First-principles data

[r2SCAN+U and HSE06] MgMnVF6 in P42nm: highest longitudinal-optic (LO) polar mode frequency = 565 cm⁻¹
[r2SCAN and r2SCAN+rVV10] Ga2AlAsSe3 in Cm, #8: highest longitudinal-optic (LO) polar mode frequency = 431 cm⁻¹